We ran r2SCAN on AuCuHf (I4mm, no. 107) and found that its mean atomic volume is 17 Å³ per atom. We ran r2SCAN on TaSb3O8 (Pc, no. 7) and found that its shortest Ta–O distance is 1.91 Å and its shortest Sb–O distance is 1.94 Å. When Pd5ZrSc2 (Pbam, no. 55) is calculated with r2SCAN, the ρλ product along the least favorable axis is 20.2 ×10⁻¹⁶ Ω m². We ran r2SCAN on TcSe2O6 (P21/c, no. 14) and found that its hull distance is 0.0 meV atom⁻¹, its cohesive energy of the solid is 4.22 eV per atom and its theoretical density is 4.08 g/cm³. We ran r2SCAN on HfPu3Na4S8 (R-3m, no. 166) and found that its calculated band gap of the insulating spin channel is 2.89 eV. We ran r2SCAN+rVV10 shifted to the HSE06 gap on CrSiS3 (R-3) and found that its refractive index extrapolated to infinite wavelength is 2.72, its optical dielectric constant is 7.38, its real part of the complex refractive index at 589 nm is 2.99, its long-wavelength birefringence is 0.294, its birefringence at 589 nm is 0.395 and its direct absorption onset at α = 1 μm⁻¹ is 2.53 eV. We ran r2SCAN on Nb7Pt (R-3m) and found that its avg. Bader vol. (Nb) is 16.8 Å3 and its avg. Bader vol. (Pt) is 22.8 Å3. When Sr3Ga2Ge2 (Immm) is calculated with r2SCAN, the mean atomic volume is 27 Å³ per atom.